Computed values

DFT (r2SCAN) predicts that an O atom (bonded to 1 In and 2 Ga; 3.85 Å from the defect) at an O vacancy (charge +2; the missing O was bonded to 2 Ga and 1 Zn; nearest metals Ga at 2.3 Å, Zn at 2.4 Å, Ga at 2.6 Å, Ga at 3.5 Å and Ga at 3.6 Å) in amorphous mixed oxide of indium, gallium and zinc in the atomic proportions 1:4:1 (remark: such values missed their lab check; a learned potential made the glass) has a NQCC C_Q for ¹⁷O of 6.08 MHz and a η (EFG) of 0.06.

DFT (r2SCAN) gives an O atom (bonded to 4 In at 2.09 to 2.35 Å) in amorphous mixed oxide of indium, gallium and zinc in the atomic proportions 10:1:1 (quenched structure 5, no defects) (remark: such values missed their lab check; a learned potential made the glass) a NQCC C_Q for ¹⁷O of 2.86 MHz and a η (EFG) of 0.63.

HSE06 on r2SCAN geometries gives an O atom (bonded to 1 In and 2 Ga; 3.79 Å from the defect) at an O vacancy holding one H (charge -1; as H on metal; the missing O was bonded to 2 Ga and 1 Zn; nearest metals Ga at 1.5 Å, Ga at 1.5 Å, Zn at 2.0 Å, Zn at 3.8 Å and In at 3.8 Å) in amorphous InGaZnO4 (a-InGaZnO4) (remark: such values missed their lab check; a learned potential made the glass; metals trap two of the electrons, and in HSE06 such forms are almost never as stable as charge +1) a NQCC C_Q for ¹⁷O of 5.28 MHz.

DFT (r2SCAN) gives an O atom (bonded to 3 Ga; 2.26 Å from the defect) at an O vacancy with one H 4.1 Å away (charge +1; as H on metal; the missing O was bonded to 3 Ga; the metals nearest to the vacant site are Ga at 2.2 Å, Ga at 2.6 Å, Ga at 2.9 Å, Ga at 3.1 Å and Ga at 3.1 Å) in amorphous In-Ga oxide (In:Ga = 1:5) (remark: such values missed their lab check; a learned potential made the glass; the sign means little, as η is near 1) a NQCC C_Q for ¹⁷O of 4.61 MHz and a η (EFG) of 0.91.

LAK on r2SCAN geometries predicts that an O atom (bonded to 2 Ga and 1 Zn; 3.10 Å from the defect) at an O vacancy with one H 3.9 Å away (charge -1; as H on metal; the missing O was bonded to 2 Ga and 1 Zn; the metals nearest to the vacant site are Zn at 1.2 Å, Ga at 1.8 Å, Ga at 2.2 Å, Zn at 3.1 Å and Zn at 3.6 Å) in amorphous In-Ga-Zn oxide (In:Ga:Zn = 1:3:2) (remark: such values missed their lab check; a learned potential made the glass; metals trap two of the electrons, and in HSE06 such forms are almost never as stable as charge +1; includes a lasting rearrangement of the glass) has a NQCC C_Q for ¹⁷O of 3.68 MHz.

LAK on r2SCAN geometries predicts that an O atom (bonded to 3 In and 1 Zn; 3.99 Å from the defect) at interstitial H (charge +1; as a hydroxyl; nearest metals Ga at 2.3 Å, Ga at 2.6 Å, In at 2.7 Å, Ga at 2.8 Å and In at 3.0 Å) in amorphous mixed oxide of indium, gallium and zinc in the atomic proportions 1:2:1 (remark: such values missed their lab check; a learned potential made the glass) has a NQCC C_Q for ¹⁷O of 2.86 MHz.

DFT (r2SCAN) predicts that an O atom (bonded to 3 In and 1 Zn at 2.00 to 2.27 Å) in amorphous In-Ga-Zn oxide (In:Ga:Zn = 3:2:1) (defect-free, quenched sample 7) (remark: such values missed their lab check; a learned potential made the glass; the sign means little, as η is near 1) has a NQCC C_Q for ¹⁷O of -1.47 MHz and a η (EFG) of 0.99.

HSE06 on r2SCAN geometries gives an O atom (bonded to 3 Ga at 1.84 to 2.02 Å) in amorphous gallium-zinc oxide (2:1 Ga:Zn) (quenched structure 7, no defects) (remark: such values missed their lab check; a learned potential made the glass) a NQCC C_Q for ¹⁷O of 5.88 MHz.

DFT (r2SCAN) predicts that an O atom (neighbours In at 2.02 Å (which has 5 O), In at 2.11 Å (6 O), In at 2.12 Å (6 O); 2.58 Å from the defect) at interstitial H (charge -1; as H on metal; nearest metals In at 1.8 Å, In at 2.1 Å, In at 2.4 Å, Zn at 3.0 Å and Zn at 3.1 Å) in amorphous In-Zn oxide (In:Zn = 2:1) (remark: such values missed their lab check; a learned potential made the glass; usually not the lowest form at this charge) has a NQCC C_Q for ¹⁷O of 4.45 MHz and a η (EFG) of 0.46.

DFT (r2SCAN) predicts that an O atom (bonded to 1 Ga and 2 Zn; 2.98 Å from the defect) (the lower in coupling of 2 such) at interstitial H (charge -1; as H on metal; nearest metals Zn at 1.7 Å, Zn at 1.8 Å, Zn at 2.8 Å, Zn at 3.3 Å and Zn at 3.4 Å) in amorphous gallium-zinc oxide (1:5 Ga:Zn) (remark: such values missed their lab check; a learned potential made the glass; usually not the lowest form at this charge) has a NQCC C_Q for ¹⁷O of 4.51 MHz and a η (EFG) of 0.84.

HSE06 on r2SCAN geometries predicts that an O atom (bonded to 3 Ga; 2.00 Å from the defect) at an O vacancy (charge +2; the missing O was bonded to 3 Ga; nearest metals Ga at 2.2 Å, Ga at 2.4 Å, Ga at 2.5 Å, Ga at 2.5 Å and Ga at 2.8 Å) in amorphous gallium-zinc oxide (5:1 Ga:Zn) (remark: such values missed their lab check; a learned potential made the glass; includes a lasting rearrangement of the glass) has a NQCC C_Q for ¹⁷O of 5.84 MHz.

DFT (r2SCAN) predicts that an O atom (bonded to 2 In and 1 Ga at 1.82 to 2.09 Å) in amorphous indium-gallium oxide (1:1 In:Ga) (quenched structure 8, no defects) (remark: such values missed their lab check; a learned potential made the glass) has a NQCC C_Q for ¹⁷O of 4.89 MHz and a η (EFG) of 0.75.

DFT (r2SCAN) gives an O atom (bonded to 3 In and 1 Ga at 1.92 to 2.25 Å) in amorphous In-Ga oxide (In:Ga = 2:1) (defect-free, quenched sample 7) (remark: such values missed their lab check; a learned potential made the glass) a NQCC C_Q for ¹⁷O of -1.81 MHz and a η (EFG) of 0.32.

DFT (r2SCAN) gives an O atom (bonded to 2 Ga and 1 Zn at 1.83 to 1.93 Å) (the higher in coupling of 2 such) in amorphous gallium-zinc oxide (1:2 Ga:Zn) (quenched structure 3, no defects) (remark: such values missed their lab check; a learned potential made the glass) a NQCC C_Q for ¹⁷O of 5.55 MHz and a η (EFG) of 0.41.

LAK on r2SCAN geometries predicts that an O atom (bonded to 2 In and 2 Zn; 2.97 Å from the defect) at an O vacancy holding one H (charge -1; as H on metal; the missing O was bonded to 2 In and 2 Zn; nearest metals Zn at 1.8 Å, In at 2.3 Å, In at 2.4 Å, Zn at 2.7 Å and Zn at 3.6 Å) in amorphous indium-zinc oxide (1:5 In:Zn) (remark: such values missed their lab check; a learned potential made the glass; it may ionize in a larger cell; metals trap two of the electrons, and in HSE06 such forms are almost never as stable as charge +1) has a NQCC C_Q for ¹⁷O of 2.10 MHz.

HSE06 on r2SCAN geometries gives an O atom (bonded to 2 Ga and 1 Zn at 1.84 to 1.96 Å) in amorphous In-Ga-Zn oxide (In:Ga:Zn = 1:1:4) (defect-free, quenched sample 5) (remark: such values missed their lab check; a learned potential made the glass) a NQCC C_Q for ¹⁷O of 4.81 MHz.